[EAM (force field)] β-NiAl, +2% [111] uniaxial strain, lateral dimensions fixed: E(ε) − E(0) = 4.244 meV per atom, longitudinal stress in uniaxial tension (+) or compression (−) = 5.801 GPa
[MACE-MPA-0 (machine-learned potential)] La2ScMo in Pmm2, #25 (remark: doubtful: it relaxed to a cell whose proportions differ from the given one's by over 8%): enthalpy of formation = 0.42 eV per atom
[GFN1-xTB (tight binding)] In3Ga2AlN6 in P3m1, #156 (remark: without LO-TO splitting): maximum zone-center phonon frequency (no LO-TO splitting) = 500 1/cm
[SCAN] PbLaFe2O6 in R32, #155 (remark: doubtful: it includes the strain energy of another functional's geometry): enthalpy of formation = -2.13 eV per atom